Calculated properties

binary-encounter-Bethe (BEB) theory on Hartree-Fock orbitals with an ωB97M-V threshold run on gaseous Ni(dmap), name: (1-dimethylamino-2-propoxo)nickel (remark: not checked against measurements; Hartree-Fock's electronic state differs from DFT's, so it's rougher) finished: total electron-impact ionization cross section at 8 eV = 0.679 Å², total electron-impact ionization cross section at 10 eV = 1.60 Å², total electron-impact ionization cross section at 12 eV = 2.42 Å², total electron-impact ionization cross section at 15 eV = 3.90 Å², total electron-impact ionization cross section at 20 eV = 7.39 Å², total electron-impact ionization cross section at 30 eV = 12.9 Å²